First-principles data

Calculations on Cu4CrFeSn2S8 in I-4m2 with DFT-r2SCAN yield an average volume per atom of 19.9 Å3/atom.